Computed values

Calculations on V3AlC2 (P63/mmc) with MS0 yield a DOS within ~0.4 eV of E_F of 0.460 states/eV per atom.